First-principles data

Crystal & Space group & Case & Method & Volume per atom [Å³ per atom] \\
\hline
Li₁₀Zn₄O₉ & #137 & +1% (001) biaxial strain & r2SCAN+D3(BJ)-ATM & 9.4 \\